TASK gives interstitial O atom in the vicinity of the a-Al₂O₃/a-InGaZnO₄ interface (2.3 Å into the amorphous Al2O3 from interface 1, bonded to 1 Al + 1 In + 1 O at charge +1, bonded to 2 Al + 1 In at charge -2) (remark: one site in one model; a metastable level in HSE06; the glass itself may hold the carrier; includes a wider rearrangement of the stack; the defect moves or rebonds away from this site; not converged with the cell's size; the same calculation in HSE06 missed its lab check) a thermodynamic charge-state transition energy (0/-1) measured from the valence band top of amorphous InGaZnO₄ of 0.59 eV and a thermodynamic charge-state transition energy (-1/-2) measured from the valence band top of amorphous InGaZnO₄ of 0.70 eV.
r2SCAN predicts that a Ga vacancy near the interface of amorphous SiO2 on amorphous InGaZnO4 (model 2) (2.4 Å into the amorphous InGaZnO4 from interface 1) (remark: one site in one model; a metastable level in HSE06; the glass itself may hold the carrier; the defect moves or rebonds away from this site; includes a wider rearrangement of the stack; the same calculation in HSE06 missed its lab check) has a thermodynamic charge-state transition energy (+1/0) measured from the valence band top of amorphous InGaZnO₄ of 1.00 eV, a thermodynamic charge-state transition energy (0/-1) measured from the valence band top of amorphous InGaZnO₄ of 0.87 eV, a thermodynamic charge-state transition energy (-1/-2) measured from the valence band top of amorphous InGaZnO₄ of 1.09 eV and a thermodynamic charge-state transition energy (-2/-3) measured from the valence band top of amorphous InGaZnO₄ of 0.86 eV.